First-principles data

FeSi (Pm-3m), +2% biaxial strain in the (111) plane
functional: HSE06
calculated Eg: 0.00 eV
experimental value: unstrained FeSi (cubic, P213): band gap = 0.06 eV (approximate, below 100 K; gap closes at higher temperature)

ordered Ba0.75Sr0.25HfO3 (Amm2, no. 38)
functional: PET-MAD-S 1.6 (machine-learned potential)
volume: 14.4 Å³/atom

ordered In0.5Al0.5MoO4 (P-3m1, no. 164), +0.5% (0001) biaxial strain
functional: r2SCAN
strain perpendicular to the (0001) plane: -0.528 %

Cd3Pd intermetallic (I4/mmm, no. 139)
functional: r2SCAN
electrical resistivity at 300 K: 7.2 micro-ohm cm

Ba3BeN2O (P4/mmm, no. 123)
functional: r2SCAN
theoretical density: 5.334 g/cm^3
mean nearest-neighbour (NN) spacing: 2.187 Å
cell parameter a: 4.054 Å
unit cell dimension c: 8.809 Å
avg. 1NN shell distance (Ba site): 2.838 Å

Ti6Al3C2N (Cm), -2.4% biaxial strain in the (010) plane
functional: r2SCAN
lowest zone-centre optic mode frequency (negative when imaginary): 181.4 cm⁻¹

sodium silver antimonide Na3Ag3Sb2 (R-3m, no. 166), +1% [0001] uniaxial strain
functional: LDA
strain energy: 0.297 meV per atom
uniaxial stress σ (positive in tension): 0.455 GPa

gamma-H4NBr (P4/nmm), +1.5% uniaxial strain along [100]
functional: HSE06+D3
remark: without LO-TO splitting
maximum zone-center phonon frequency (no LO-TO splitting): 3297 cm⁻¹
experimental value: unstrained H4NBr (phase II, disordered cubic (CsCl type), P-43m): highest zone-centre phonon = 3135 cm⁻¹ (single crystal, 300 K, F2 N-H stretch (nu3), highest Raman-active fundamental, Raman scattering)

YAuIn5 intermetallic (P4/mmm, no. 123)
functional: r2SCAN
electronic DOS in a window of about ±0.2 eV centered on the Fermi energy: 0.392 states/eV per atom

magnesium palladium antimonide Mg2Pd3Sb (P-3m1, no. 164)
functional: AM05+SOC
calculated Eg: 0.00 eV

Cd3Y6Al2In (Immm)
functional: PET-OMat-S (machine-learned potential)
volume: 25.4 Å³/atom

Ti2ZnAl3 intermetallic (P6_3/mmc, no. 194)
functional: HSE06
volume: 15.5 Å³/atom